Crystal	System	Method	Remark	E_vac − E_CBM [eV]
Ga6 S2 Se3 Te1	atomically thin sheet	WC	-	3.63
SnO (tin monoxide)	atomically thin sheet	RPBE	-	2.30
Bi1 S3 Sb1	atomically thin sheet	PBEsol	doubtful	5.35
PbO (lead(II) oxide)	atomically thin sheet, in-plane ε_xx = ε_yy = +0.5%	HSE06	-	1.79
ZrSe2 (zirconium diselenide)	atomically thin sheet, fixed SnSe2 cell	PBE	-	5.14
GaS	sheet, +1.5% uniaxial strain in its plane, at right angles to a shortest lattice vector	PBE+SOC	-	3.78
CoBr2 (cobalt(II) bromide)	atomically thin sheet, in-plane ε_xx = ε_yy = -1.5%	HSE06	-	3.82
Se1 Te1 W1	atomically thin sheet, uniaxial ε = +2.25% along the shortest lattice translation	LDA	doubtful	4.16
Bi1 Sb3 Te6	atomically thin sheet	HSE06	-	4.14
Hf2ZrTiN4Br4	sheet, +2.25% biaxial strain in its plane	PBE	doubtful	5.25
GaSe (gallium selenide)	atomically thin sheet	PBE+D3(BJ)	-	3.81
ordered GaTe0.5Se0.5	atomically thin sheet, in-plane ε_xx = ε_yy = -0.5%	PBE	doubtful	4.27
ordered InTe0.5Se0.5	atomically thin sheet, uniaxially strained in-plane by +2%, normal to a shortest lattice vector, remaining dimensions unchanged	HSE06	doubtful	3.97
ScCl3 (scandium chloride)	atomically thin sheet	PW91	-	4.20
Cr1 O6 W1	atomically thin sheet	PBEsol	doubtful	6.94
ordered Hf0.5Zr0.5Se2	atomically thin sheet, in-plane ε_xx = ε_yy = +2.4%	PBE	-	5.01